According to DD-PBE0 on r2SCAN geometries, a single Ag impurity atom in glassy SiOₓ with x = 1.5 (net charge -1, Fermi energy at midgap, cell average over ground-state sites) (remark: not checked against measurements; the glass is a bond-switching model) has an incorporation energy relative to an isolated Ag atom of 0.82 eV.
At the optB86b-vdW on r2SCAN geometries level, Sn on Rh's site in RhSi (space group Pnma) (remark: not checked against measurements) shows a solution energy of Sn relative to bulk Sn and bulk Rh of 3.26 eV.
At the optB86b-vdW on r2SCAN geometries level, Rh at an interstitial site in ZrN (zirconium nitride) (space group Fm-3m) (remark: not checked against measurements; it pushes an atom of N off its site) shows a dissolution energy of Rh, referenced to bulk Rh of 7.90 eV.
At the PBEsol on r2SCAN geometries level, a Re dopant on a Mo site in Mo2C (molybdenum carbide) (space group Pbcn) (chemical potentials bounded by the elemental phases or spontaneous vacancy formation, competing compounds not considered) (remark: not checked against measurements) shows a heat of solution of bulk rhenium at the Mo-rich limit of 0.55 eV and a heat of solution of bulk rhenium at the C-rich limit of 0.24 eV.
At the r²SCAN level, a Fe dopant on a Nb site in NbN (niobium nitride) (space group P-6m2) (remark: not checked against measurements) shows a solution energy of Fe relative to bulk Fe and bulk Nb of 2.78 eV.
At the PBEsol on r2SCAN geometries level, an extra Al atom in amorphous GeSe (charge +2, Fermi level at mid-gap, mean over cells' lowest sites) (remark: not checked against measurements; a learned potential made the glass; charge or spin leaves the guest in some cells) shows a dissolution energy relative to bulk Al of -0.36 eV and an incorporation energy relative to an isolated Al atom of -4.17 eV.
At the rev-vdW-DF2 on r2SCAN+rVV10 geometries level, one H2 molecule in GeO2 in the amorphous state (most favorable site in one cell, center to nearest glass atom 2.91 Å before insertion, shortest contact after insertion 2.69 Å for H–O) (remark: not checked against measurements; a learned potential made the glass) shows an E_sol (vs. free gas, < 0 if bound) of -0.11 eV.
According to r²SCAN, interstitial O in V2N (space group P-31m) (most stable site, O next to 6 V and 2 N, O taken from O2 gas) (remark: not checked against measurements) has an E_sol (no ZPE) of -2.38 eV and a solution energy E_sol including zero-point energy of -2.34 eV.
According to PBEsol on r2SCAN geometries, an Au dopant on a Zr site in ZrB2 (zirconium boride) (space group P6/mmm) (chemical potentials bounded by the elemental phases or spontaneous vacancy formation, competing compounds not considered) (remark: not checked against measurements; may not be converged with the cell's size) has a heat of solution of bulk gold at the Zr-rich limit of 6.61 eV and a heat of solution of bulk gold at the B-rich limit of 3.36 eV.
At the optB86b-vdW on r2SCAN geometries level, a Ca dopant on an Al site in V2AlC (vanadium aluminum carbide) (space group P63/mmc) (remark: not checked against measurements) shows a solution energy of Ca relative to bulk Ca and bulk Al of 2.79 eV.
According to PBEsol on r2SCAN geometries, an interstitial Au impurity in hydrogenated silicon carbonitride dielectric (amorphous SiCN:H, [H] = 39 at.%) (total cell charge 0, mean over cells of the lowest-energy site) (remark: not checked against measurements; the glass is a bond-switching model; charge or spin leaves the guest in some cells; this method may prefer other sites) has a dissolution energy relative to bulk Au of 1.89 eV and an incorporation energy relative to an isolated Au atom of -1.85 eV.
At the PBEsol on r2SCAN geometries level, an extra Ta atom in organosilicate glass (SiCOH) with CH2 as a quarter of its bridges (charge 0, mean over cells' lowest sites) (remark: not checked against measurements; the glass is a bond-switching model) shows a dissolution energy relative to bulk Ta of 4.17 eV and an incorporation energy relative to an isolated Ta atom of -4.77 eV.